With r²SCAN+rVV10, we obtain for a surface Cu atom (bonded to 11 Cu, and to Mo of the adsorbate; 1.1 Å below the adsorbate-free surface's top heavy atom) beside the adsorbed product of the step MoCl5 → MoCl4* + Cl* on bare Cu(110) (coverage 0.93 per nm²) (remark: the product may have lower forms) a shortest Cu–Cu bond length of 2.47 Å, a largest bonded Cu–Cu distance of 2.62 Å and a Cu–Mo bond length to the adsorbate of 2.80 Å.